First-principles data

| compound | symmetry | case | theory | remark | result |
|---|---|---|---|---|---|
| 4H-SiC | No. 186 | complex of S replacing C and Si on the C site, 4H polytype, charge +2, on the C site with 4 Si at 1.89 Å, atom: C with 4 Si at 1.84 to 1.90 Å, 3.1 Å from the defect | PBEsol ΔSCF on r²SCAN geometries | such values missed their lab check | carbon 1s core-electron binding energy minus its value at the same site in the defect-free lattice 0.91 eV; C 1s XPS chemical shift vs. the mean of all carbon sites in the defect-free crystal 0.89 eV |
| gaseous acetylene (C2H2) | - | C atom (bonded to H and C; one of 2 alike), single molecule in vacuum | all-electron r²SCAN ΔSCF on r²SCAN+rVV10 geometries | - | C 1s XPS peak shift in binding energy, referenced to C with 4 bonded H neighbours in CH4 vapour 0.53 eV |
| surface-hydroxylated m-HfO2(-111) (2.3 OH_t and 2.3 OH_br per nm²) | - | C atom (in C16H40N4Ta; bonded to 3 H and C; one of 9 alike) of reacted Ta(NtBu)(NEt2)3 (turned into C16H40N4Ta (with H from the slab, on O)), adsorbate coverage of 0.57 per nm² | HSE06 ΔSCF on r²SCAN+rVV10 geometries | not checked against measurements; other products may be lower | core-level C 1s binding-energy shift (relative to C bonded to 3 H and C in gaseous Ta(NtBu)(NEt2)3, a mean over 9 such atoms) -0.09 eV |
| bare Al(111) | - | C atom (bonded to H, O and 2 C) of intact adsorbed AlMe2(OiPr), coverage 0.91 per nm² | RPBE ΔSCF on r²SCAN+rVV10 geometries | not checked against measurements | core-level C 1s binding-energy shift (relative to C bonded to H, O and 2 C in gaseous AlMe2(OiPr), after adding the adsorbate-free surface's work function) -1.16 eV |
| hydroxylated β-Ga2O3(010) (5.8 terminal OH/nm², 5.8 bridging OH/nm²) | - | C atom (in C5H7O2; bonded to 3 H and C; 1.5 Å above the adsorbate-free surface's top heavy atom) of reacted acetylacetone (enol) (split into C5H7O2 (on Ga) and H (on O)), adsorbate coverage of 0.73 per nm² | HSE06 ΔSCF on r²SCAN+rVV10 geometries | not checked against measurements; other products may be lower | C 1s binding energy shift relative to C bonded to 3 H and C in gas-phase Hacac (1.50 Å from its heavy neighbor) -0.95 eV |
| SiO2 on the polar faces of 4H-SiC (model 4) | - | C atom (bonded to 1 H at 1.08 Å and 3 C at 1.64 to 1.65 Å; 0.9 Å from the defect's centre; 0.9 Å into the 4H-SiC from the interface at the Si face (0001) of 4H-SiC) at a regular C-C bond with added F (charge -1; 0.2 Å into the 4H-SiC from the interface at the Si face (0001) of 4H-SiC) in a stack | PBEsol ΔSCF on HSE06 geometries | atoms' shifts narrowly missed their lab check; one small model of the interface; the passivant doesn't stay bonded at the defect | E_B(C 1s, with defect) − E_B(C 1s, same atom without defect) -0.57 eV; ΔE_B^initial(C 1s) vs. the same atom without the defect -0.56 eV; final-state (screening) contribution to the C 1s binding energy shift relative to the same atom in the defect-free structure -0.01 eV |
| hydroxylated α-Al2O3(1-102), with 4.1 terminal OH and 4.1 bridging OH per nm² | - | C atom (bonded to 3 H and O) of intact adsorbed MeOH, coverage 0.82 per nm² | PBEsol ΔSCF on r²SCAN+rVV10 geometries | not checked against measurements | C 1s binding energy shift relative to C bonded to 3 H and O in gas-phase methanol -0.68 eV |
| α-cristobalite SiO2(101) surface with 2.4 OSi(CH3)3 and 2.4 OH groups per nm² | - | C atom (in a molecule with no bond to the surface; bonded to 2 H and 2 C) of intact adsorbed Si(nPr)(OMe)3, adsorbate coverage of 0.61 per nm² | r²SCAN ΔSCF on r²SCAN+rVV10 geometries | not checked against measurements; one of several forms of this termination | core-level C 1s binding-energy shift (relative to C bonded to 2 H and 2 C in gaseous Si(nPr)(OMe)3) -0.35 eV; initial-state part of the C 1s shift (relative to C bonded to 2 H and 2 C in gaseous Si(nPr)(OMe)3) 0.32 eV; final-state (screening) part of the C 1s shift (relative to C bonded to 2 H and 2 C in gaseous Si(nPr)(OMe)3) -0.67 eV |
| pristine TiN(100) | - | C atom (in C2H6N; bonded to 3 H and N; one of 2 alike) of the adsorbed product of the step Zr(NMe2)4 → Zr(NMe2)3* + NMe2*, adsorbate coverage of 0.86 per nm² | r²SCAN ΔSCF on r²SCAN+rVV10 geometries | not checked against measurements; the program warned about the relaxation's electronic state; the product may have lower forms; the hole is probably overscreened in this small cell | core-level C 1s binding-energy shift (relative to C bonded to 3 H and N in gaseous Zr(NMe2)4, a mean over 8 such atoms, after adding the adsorbate-free surface's work function) -2.01 eV; final-state (screening) part of the C 1s shift (relative to C bonded to 3 H and N in gaseous Zr(NMe2)4, a mean over 8 such atoms, after adding the adsorbate-free surface's work function) -1.93 eV |
| uncovered (0001) face of ruthenium | - | C atom (in C14H18Ru; bonded to 3 C) of reacted Ru(EtCp)2 (rearranged), adsorbate coverage of 0.99 per nm² | RPBE ΔSCF on r²SCAN+rVV10 geometries | not checked against measurements; other products may be lower | core-level C 1s binding-energy shift (relative to C bonded to 3 C and Ru in gaseous Ru(EtCp)2, after adding the adsorbate-free surface's work function) -0.91 eV |
| bare (-111) surface of monoclinic ZrO2 | - | C atom (bonded to 3 H and C; one of 4 alike) of intact adsorbed SiH3(NiPr2), adsorbate coverage of 0.75 per nm² | HSE06 ΔSCF on r²SCAN+rVV10 geometries | not checked against measurements | BE(C 1s) − BE(C 1s, C bonded to 3 H and C in SiH3(NiPr2) gas) -0.79 eV |
| Pt(111) surface with a 1/4 ML (2×2) oxygen overlayer in fcc hollow sites | - | C atom (in C2H3O; bonded to O and C, and to O of the surface) of reacted acetic acid (split into C2H3O (on O and Pt) and OH (on Pt)), adsorbate coverage of 0.94 per nm² | RPBE ΔSCF on r²SCAN+rVV10 geometries | not checked against measurements; other products may be lower | E_B(C 1s) + Φ(adsorbate-free surface) − E_B(C 1s, C bonded to 2 O and C in AcOH gas) -2.58 eV |
| bare Cu(111) | - | C atom (in C8H24N4Ta; bonded to 3 H and N; one of 8 alike) of the adsorbed product of the step Ta(NMe2)5 → Ta(NMe2)4* + NMe2*, coverage 1.14 per nm² | RPBE ΔSCF on r²SCAN+rVV10 geometries | not checked against measurements; the product may have lower forms; the hole is probably overscreened in this small cell | C 1s XPS chemical shift vs. C bonded to 3 H and N in gas-phase Ta[N(CH3)2]5 (adsorbate-free surface work function added) 0.25 eV |
| bare diamond(100), with symmetric dimers (2×1) | - | C atom (bonded to 3 H and C; C-C 1.51 Å) of intact adsorbed acetylacetone (enol), coverage 0.99 per nm² | HSE06 ΔSCF on r²SCAN+rVV10 geometries | not checked against measurements; at best metastable, as a reacted form is lower | C 1s binding energy shift relative to C bonded to 3 H and C in gas-phase Hacac (1.50 Å from its heavy neighbor) -1.23 eV |
| uncovered (0001) face of titanium | - | C atom (in CH3O; bonded to 3 H and O) of reacted MeOH (split into CH3O (on Ti) and H (on Ti)), adsorbate coverage of 0.84 per nm² | RPBE ΔSCF on r²SCAN+rVV10 geometries | not checked against measurements; other products may be lower | core-level C 1s binding-energy shift (relative to C bonded to 3 H and O in gaseous MeOH, after adding the adsorbate-free surface's work function) -1.74 eV |
| uncovered (110) face of tantalum | - | C atom (bonded to H, 2 C and Hf, and to 3 Ta of the surface) of intact adsorbed HfCp(NMe2)3, adsorbate coverage of 0.81 per nm² | r²SCAN ΔSCF on r²SCAN+rVV10 geometries | not checked against measurements; partly dissociated, with a bond stretched by over 18% | core-level C 1s binding-energy shift (relative to C bonded to H, 2 C and Hf in gaseous HfCp(NMe2)3, after adding the adsorbate-free surface's work function) 0.15 eV; initial-state part of the C 1s shift (relative to C bonded to H, 2 C and Hf in gaseous HfCp(NMe2)3, after adding the adsorbate-free surface's work function) 2.75 eV; final-state (screening) part of the C 1s shift (relative to C bonded to H, 2 C and Hf in gaseous HfCp(NMe2)3, after adding the adsorbate-free surface's work function) -2.60 eV |